Simulation summary

## gaseous CHFClI, name: chlorofluoroiodomethane
G0W0@ωB97X-D3(BJ)//ωB97X-D3(BJ) results
remark: not checked against measurements
ionisation energy of occupied level 9, counted from the highest, degenerate levels grouped: 21.3 eV
ionisation energy of occupied level 10, counted from the highest, degenerate levels grouped: 23.3 eV
ionisation energy of occupied level 11, counted from the highest, degenerate levels grouped: 27.2 eV
ionisation energy of occupied level 12, counted from the highest, degenerate levels grouped: 38.8 eV

## gaseous SiMe(OMe), name: methoxo(methyl)silicon
G0W0@ωB97X-D3(BJ)//ωB97X-D3(BJ) results
remark: not checked against measurements
ionisation energy of occupied level 9, counted from the highest, degenerate levels grouped: 22.2 eV
ionisation energy of occupied level 10, counted from the highest, degenerate levels grouped: 22.9 eV
ionisation energy of occupied level 11, counted from the highest, degenerate levels grouped: 31.2 eV